DFT results

| compound | system | method | remark | result |
|---|---|---|---|---|
| P42/nmc-phase Hf0.5Zr0.5O2 whose cation sites are 12.5% Nd and whose O sites are 3.12% vacant, the vacancies compensating the dopant | σ = 0, single SQS configuration, Hf14Zr14Nd4O62 | DFT-HSE06 | the same calculation in r2SCAN+rVV10 missed its lab check | ⟨ε^S⟩, static relative permittivity 42.3; smallest principal component of the clamped static dielectric tensor 25.6; intermediate principal low-frequency dielectric constant at constant strain, ionic plus electronic 39.8; ε_max^S (static, largest principal value) 61.6 |
| P42/nmc-phase ZrO2 whose cation sites are 12.5% In and whose O sites are 3.12% vacant, the vacancies compensating the dopant | σ = 0, single SQS configuration, Zr28In4O62 | DFT-r2SCAN | the same calculation in r2SCAN+rVV10 missed its lab check | ⟨ε^S⟩, static relative permittivity 52.0; smallest principal component of the clamped static dielectric tensor 20.6; intermediate principal low-frequency dielectric constant at constant strain, ionic plus electronic 56.4; ε_max^S (static, largest principal value) 79.0 |
| superlattice of alternating (111) layers of perovskite SrTiO3 and CaHfO3 | 1 and 1 cation planes in turn, stress-free, space group Pc, pseudocubic axes a ≤ b ≤ c, single domain at 0 K and fixed strain | DFT (LDA) | the same calculation in r2SCAN+rVV10 missed its lab check; the cell is polar, so this may be a frozen ferroelectric's response; omits the quantum motion that keeps real SrTiO3 non-polar | mean zero-frequency dielectric permittivity ε(0) 45.2; ε⊥(ω = 0) normal to the layers 44.4; static dielectric constant ε0 in the a direction 48.6; εb(0) 43.5; static εr along c 43.5 |
| P42/nmc-phase HfO2 whose cation sites are 3.12% Ba and whose O sites are 1.56% vacant, the vacancies compensating the dopant | epitaxially strained to the (111) plane of the polar phase at -3% biaxial strain, in its own lowest-energy orientation, single Hf31BaO63 SQS | DFT (LDA) | the same calculation in r2SCAN+rVV10 missed its lab check; the tetragonal cell is distorted, and is tetragonal only on average | ⟨ε^S⟩, static relative permittivity 24.9; out-of-plane static dielectric constant (constant strain, fourfold axis ~55° from the surface normal) 28.4; smallest principal component of the clamped static dielectric tensor 20.2; intermediate principal low-frequency dielectric constant at constant strain, ionic plus electronic 25.7; ε_max^S (static, largest principal value) 28.8 |
| P42/nmc-phase Hf0.5Zr0.5O2 whose cation sites are 6.25% Ca and whose O sites are 3.12% vacant, the vacancies compensating the dopant | epitaxially strained to the (111) plane of the polar phase at 0% biaxial strain, in its own lowest-energy orientation, single Hf15Zr15Ca2O62 SQS | DFT-r2SCAN | the same calculation in r2SCAN+rVV10 missed its lab check; the tetragonal cell is distorted, and is tetragonal only on average | ⟨ε^S⟩, static relative permittivity 33.1; out-of-plane static dielectric constant (constant strain, fourfold axis ~55° from the surface normal) 33.0; smallest principal component of the clamped static dielectric tensor 27.3; intermediate principal low-frequency dielectric constant at constant strain, ionic plus electronic 35.0; ε_max^S (static, largest principal value) 37.1 |
| P42/nmc-phase HfO2 whose cation sites are 6.25% Ba and whose O sites are 3.12% vacant, the vacancies compensating the dopant | σ = 0, single SQS configuration, Hf30Ba2O62 | DFT (LDA) | the same calculation in r2SCAN+rVV10 missed its lab check; the tetragonal cell is distorted, and is tetragonal only on average | ⟨ε^S⟩, static relative permittivity 27.3; smallest principal component of the clamped static dielectric tensor 23.5; intermediate principal low-frequency dielectric constant at constant strain, ionic plus electronic 26.7; ε_max^S (static, largest principal value) 31.5 |
| Ge-substituted Pca2₁ Hf0.5Zr0.5O2, 6.25% of cation sites | σ = 0, single SQS configuration, Hf15Zr15Ge2O64 | DFT-HSE06 | - | ⟨ε^S⟩, static relative permittivity 25.0; static k value along the long a-axis at fixed strain 19.4; εb at fixed strain (static) 28.1; clamped static relative permittivity along the polar axis c 27.5 |
| polar orthorhombic (Pca21) Hf0.5Zr0.5O2 with Gd on 12.5% of the cation sites and compensating vacancies on 3.12% of the O sites | (111) film at 0% biaxial strain, one quasi-random Hf14Zr14Gd4O62 cell | r2SCAN+rVV10 | not checked against measurements | ⟨ε^S⟩, static relative permittivity 24.3; static dielectric constant perpendicular to the film plane at constant strain 23.9; mean electronic dielectric constant 4.76; static k value along the long a-axis at fixed strain 20.7; εb at fixed strain (static) 24.5; clamped static relative permittivity along the polar axis c 27.6 |
| BaSnO3 with the perovskite structure | (001) film coherently strained by -1% in plane, P4/mmm, pseudocubic frame with a ≤ b, monodomain at 0 K and fixed strain | r2SCAN+rVV10 with PBEsol's Born charges and ε∞ | not checked against measurements; functionals give different space groups | mean zero-frequency dielectric permittivity ε(0) 17.7; out-of-plane static dielectric constant 19.3; static dielectric constant ε0 in the a direction 16.9; εb(0) 16.9; static εr along c 19.3 |
| tetragonal polymorph of Hf0.5Zr0.5O2 (P42/nmc) with cerium replacing 6.25% of the host cations | epitaxially strained to the (111) plane of the polar phase at +2% biaxial strain, in its own lowest-energy orientation, single Hf15Zr15Ce2O64 SQS | DFT-PBEsol | the same calculation in r2SCAN+rVV10 missed its lab check; the tetragonal cell is distorted, and is tetragonal only on average | ⟨ε^S⟩, static relative permittivity 30.6; out-of-plane static dielectric constant (constant strain, fourfold axis ~55° from the surface normal) 27.7; smallest principal component of the clamped static dielectric tensor 21.1; intermediate principal low-frequency dielectric constant at constant strain, ionic plus electronic 32.2; ε_max^S (static, largest principal value) 38.5 |
| polar Pca2₁ phase of ZrO2 with 6.25 cat.% Sc and 6.25 cat.% Nb | σ = 0, single SQS configuration, Zr28Sc2Nb2O64 | DFT-HSE06 | - | ⟨ε^S⟩, static relative permittivity 25.6; static k value along the long a-axis at fixed strain 21.4; εb at fixed strain (static) 27.7; clamped static relative permittivity along the polar axis c 27.6 |
| monoclinic (P21/c) ZrO2 with Ca on 6.25% of the cation sites and compensating vacancies on 3.12% of the O sites | clamped to the polar phase's (111) plane at +2% biaxial strain, in its own lowest orientation, one quasi-random Zr30Ca2O62 cell | r2SCAN+rVV10 | not checked against measurements | ⟨ε^S⟩, static relative permittivity 20.9; static εzz at fixed strain, z along the film normal, the long axis at about 55° and the twofold axis at about 55° to z, and z within the obtuse angle 21.2; mean electronic dielectric constant 4.89; smallest principal component of the clamped static dielectric tensor 18.5; intermediate principal low-frequency dielectric constant at constant strain, ionic plus electronic 21.7; ε_max^S (static, largest principal value) 22.6 |